## K2Hf(BO3)2 in R-3m
r²SCAN results
static dielectric constant: 8.5

## HgPdS2 in P21/c
r2SCAN+rVV10 results
static dielectric constant: 14.1

## CsAuSe2 (cesium gold selenide) in P4/mbm, No. 127
r2SCAN+rVV10 results
static dielectric constant: 8.7

## CFInN2 in Pmmm, No. 47
HSE06 results
static dielectric constant: 10.0

## Bi2ILaO4 in P4/mmm, No. 123
r2SCAN+rVV10 results
static dielectric constant: 29.9

## F2K2MoO3 in Pna2_1, No. 33
r²SCAN results
static dielectric constant: 9.1

## Ba4O5 in Pm, No. 6
r²SCAN results
static dielectric constant: 23.6

## β-Na2S2
r²SCAN results
static dielectric constant: 7.0